First-principles data

PBE+D3(BJ) predicts that Ag3SbAs2Cl2 (Fmm2) (under 3 GPa pressure) (remark: doubtful) has a DOS within ~0.2 eV of EF of 0.268 states/eV per atom.
r2SCAN predicts that CdHgSTe (P4/mmm) has a DOS within ~0.2 eV of EF of 0.212 states/eV per atom and a mean carrier speed at the Fermi energy of 8.173 10⁵ m/s.
PBE predicts that Mn2Co4GeSb (R-3m) (-2% biaxial strain in the (0001) plane) has a DOS within ~0.2 eV of EF of 0.315 states/eV per atom, a near-EF spin polarization of 51.06 % and a maximum local spin moment of 3.425 μB.
PBEsol gives Pd2Pt (Cmcm) (under 8 GPa pressure) a DOS within ~0.2 eV of EF of 1.793 states/eV per atom.